We ran RPBE ΔSCF on r²SCAN+rVV10 geometries on a surface Ru atom (bonded to 9 Ru, and to O of the adsorbate; level with the adsorbate-free surface's top heavy atom; one of 2 alike) beside intact adsorbed SO2 on uncovered (0001) face of ruthenium (adsorbed at a surface density of 0.99 × 10¹⁴ per cm²) and found that its core-level Ru 3d5/2 binding energy (from the Fermi level, calibrated to one measured line) is 279.87 eV and its core-level Ru 3d5/2 binding-energy shift (relative to the substrate's own line) is -0.13 eV.